GaAl2BP4 in Pm, +2% biaxial strain in the (001) plane by MACE-MPA-0 (machine-learned potential) -> energy relative to the unstrained cell 5.442 meV/atom, mean in-plane stress, positive in tension 2.352 GPa
ZnGaS2Cl in P2/m by PET-OMAD-S (machine-learned potential) -> volume 19.7 Å³/atom
LiFeS2 in P-3m1 by LDA -> magnetic moment 0.25 μB/atom
Hf3SiO8 in Immm, -0.75% biaxial strain in the (100) plane by r2SCAN -> calculated smallest direct gap 3.357 eV
CdAuP3 in C2/m, -3% biaxial strain in the (010) plane by PBEsol -> volume 19.1 Å³/atom
Nb3Sn in Pm-3m, at 1.5 GPa by rSCAN -> density of states within about 0.2 eV of the Fermi level 0.944 states/eV per atom, mean Fermi velocity 3.060 10⁵ m/s
LaYNb2O8 in C2, +4.5% shear strain between [100] and [010] by PBE -> electron effective mass 1.37 m_e
Ir2Cu in I4/mcm by LDA -> density of states within about 0.2 eV of the Fermi level 1.403 states/eV per atom
ThRu2Sn2 in I4/mmm by PET-OMat-S (machine-learned potential) -> formation energy -0.27 eV/atom
ZnO, +2% uniaxial strain along [1-100], other dimensions held by SevenNet-l3i5 (machine-learned potential) -> energy relative to the unstrained cell 2.883 meV/atom, uniaxial stress, positive in tension 3.697 GPa
CdSnS2 in P4/nmm by LDA -> formation energy -0.29 eV/atom
alpha-GeTe in R3m, +2.25% biaxial strain in the (0001) plane by PBE -> lattice constant a 4.321 Å, lattice constant c 10.69 Å, density 5.768 g/cm³, mean distance to the nearest neighbour 2.885 Å, shortest distance from Te to its first shell of neighbours 2.885 Å, longest distance from Te to its first shell of neighbours 2.885 Å [lab value: unstrained GeTe (R3m): density = 6.14 g/cm³; unstrained GeTe (rhombohedral, R3m): a = 4.156, c = 10.663 Å (hexagonal axes)]
fcc Fe in Fm-3m by PBEsol (remark: not the ground state) -> density of states within about 0.2 eV of the Fermi level 1.604 states/eV per atom, mean Fermi velocity 3.823 10⁵ m/s, spin polarisation near the Fermi level -8.35 %, Young's modulus (Hill average) 465.2 GPa, elastic constant C11 419.1 GPa, elastic constant C44 265.2 GPa [lab value: Young's modulus = 120 GPa (austenite (fcc), 1185 K, dynamic technique), C11 = 154 GPa (fcc, 1428 K), C44 = 77 GPa (γ (fcc), single crystal, 1428 K, adiabatic, approximate)]
LiYSeTe in P3m1 by PBEsol -> bulk modulus 40 GPa
GaAlSe3 in Cm by PBEsol -> density 5.011 g/cm³, mean distance to the nearest neighbour 2.440 Å, lattice constant a 16.23 Å, lattice constant b 3.794 Å, lattice constant c 7.362 Å, β of the conventional cell 102.7 °
SnHfO4 in Pnc2 by LAK -> calculated smallest direct gap 3.904 eV
ordered Cd0.75Zn0.25S in P3m1 by MACE-MPA-0 (machine-learned potential) -> volume 24.7 Å³/atom
CaSn3Se2S2 in P4/mmm, +2% biaxial strain in the (001) plane, other dimensions held by LDA -> energy relative to the unstrained cell 9.491 meV/atom, mean in-plane stress, positive in tension 2.962 GPa
Pb3SnNb2O9 in P-3m1 by PBEsol -> volume 15.1 Å³/atom
anti-CdCl2-type Cs2O, +2% biaxial strain in the (0001) plane by PBEsol -> static dielectric constant 11.8
WTiO4 in Cmmm, +3.6% uniaxial strain along [100] by CHGNet 0.3.0 (machine-learned potential) (remark: doubtful: it relaxed to a cell whose proportions differ from the given one's by over 8%) -> volume 11.8 Å³/atom
Ba2SnRuO6 in Fm-3m by r2SCAN -> density of states within about 0.2 eV of the Fermi level 0.472 states/eV per atom, spin polarisation near the Fermi level -93.51 %, largest spin moment on one atom 1.146 μB
rutile (TiO2) by r2SCAN (remark: doubtful: it includes the strain energy of another functional's geometry) -> formation energy -3.33 eV/atom [lab value: formation enthalpy = -945 kJ/mol, or -3.26 eV/atom (rutile, 298 K)]
berlinite (AlPO4) by PBE0@PBE -> calculated smallest direct gap 8.475 eV